DFT results

1. HCOOH* decomposition to HCOO* and H* on the (10-15) face of ruthenium carrying 1.8 acetylacetonate groups per square nanometer, 1.69 nm² cell, acac: acetylacetonate: harmonic transition-state theory on optB88-vdW//rev-vdW-DF2 (remark: the same calculation in rev-vdW-DF2 missed its lab check on clean surfaces' barriers; the barrier may be far too high, as the path may not begin at the reactant's lowest pose; any barrier to entering the layer is left out) decadic logarithm of the reactive sticking coefficient at 300 °C in the absence of blocking by the layer 0.0
2. the product complex of the gas-phase abstraction Ir(Me-amd)(CO)2 + O → Ir(CH3NC(CH2)NCH3)(CO)2 + OH, triplet; Me-amd: N,N'-dimethylacetamidinate: ωB97M-V//ωB97X-D3(BJ) (remark: not checked against measurements) H_rel (298 K, separated reactants as zero) -139.4 kJ/mol
3. bare Al(111), surface Al atom (bonded to 6 Al, and to Cl and W of the adsorbate; 0.4 Å above the adsorbate-free surface's top heavy atom; one of 2 alike) beside intact adsorbed WCl5, coverage 0.91 per nm²: r2SCAN ΔSCF on r2SCAN+rVV10 geometries (remark: its lab check passed, but had no case like this; may be in another magnetic state) Al 2p3/2 core-level binding energy relative to E_F (calibrated against one experimental peak) 72.60 eV, aluminum 2p3/2 core-electron binding energy shift (ΔCEBE) from the same level in the substrate -0.05 eV, Al 2p3/2 XPS shift due to initial-state effects, measured from the substrate's own peak 0.13 eV, final-state relaxation term in BE(Al 2p3/2) − BE(substrate Al 2p3/2) -0.18 eV
4. beta-gallium oxide, substitutional Zn on the Ga site next to substitutional C on the O site, charge 0, spin 1/2, on the Ga site with 4 O at a mean 1.84 Å and the O site with 3 Ga at a mean 1.87 Å, about C1 symmetry, nucleus: Ga with 4 O at 1.81 to 2.00 Å, 2.85 Å from the atom with the most spin: r2SCAN on HSE06 geometries ⁶⁹Ga quadrupole coupling constant 43.9 MHz, site spin magnetisation (Voronoi-cell integration) 0.003 electrons